ZrPdSi (Pnma), As substituting for Si, 1 in 8 | LDA (remark: doubtful: it includes the strain energy of another functional's geometry) | energy of substitution: 0.03 eV
perovskite YGaO₃, Se replacing O (Se_O) (4-fold site), substitution level 1/24 | SevenNet-l3i5 (machine-learned potential) | energy of substitution: 5.13 eV
CdZn3SeTe3 (R3m), Bi substituting for Te (site 3 of 3), 1 in 12 | PBEsol | energy of substitution: 1.82 eV
Ag₇In₂Ga₂Sn (Cmmm, no. 65), Cd replacing Ag (Cd_Ag) (next to 8 Ag and 4 Sn), substitution level 1/14 | BEEF-vdW (remark: doubtful: it includes the strain energy of another functional's geometry) | energy of substitution: 0.05 eV
Mg₅ZnO₆ (P-3m1, no. 164), Hg replacing Zn (Hg_Zn), substitution level 1/4 | r2SCAN (remark: doubtful) | energy of substitution: 4.01 eV
Rh₃P₂ (C222, no. 21), S replacing P (S_P), substitution level 1/12 | HSE06 | energy of substitution: 0.81 eV
A15 V₃Pd (Pm-3n, no. 223), Si replacing vanadium (Si_V), substitution level 1/24 | HSE06 | energy of substitution: -1.15 eV
V₂Ru₃Fe₃ (R3m, no. 160), Ti replacing vanadium (Ti_V) (14-fold site), substitution level 1/8 | PBEsol | energy of substitution: -0.60 eV